TaW3S4Se4 [P3m1], under uniaxial strain of -0.5% in the [1-100] direction by PBE+D3(BJ) → a-axis lattice constant 3.242 Å, c-axis length 24.82 Å, D_calc 8.625 g/cm3, average nearest-neighbor distance 2.472 Å, shortest Ta–neighbor distance in the first coordination shell 2.451 Å, longest Ta bond length in the first coordination shell 2.456 Å
Zr9Co2P4 [P4/mbm] by PBE → a-axis lattice constant 12.07 Å, c-axis length 3.662 Å
cadmoselite (cadmium(II) selenide) by PBEsol → a-axis lattice constant 4.304 Å, c-axis length 7.026 Å, D_calc 5.638 g/cm3, average nearest-neighbor distance 2.634 Å [experimental value: a = 4.298, c = 7.002 Å (wurtzite, 298 K, X-ray diffraction), density = 5.63 g/cm³ (wurtzite)]
chalcopyrite copper indium selenide [I-42d], under uniaxial strain of -1% in the [001] direction by PBE → a-axis lattice constant 5.892 Å, c-axis length 11.69 Å, D_calc 5.503 g/cm3, average nearest-neighbor distance 2.496 Å, shortest Se–neighbor distance in the first coordination shell 2.442 Å, longest Se bond length in the first coordination shell 2.656 Å [experimental value: unstrained CuInSe2 (I-42d): density = 5.75 g/cm³; unstrained CuInSe2 (chalcopyrite, I-42d): a = 5.785, c = 11.56 Å (298 K)]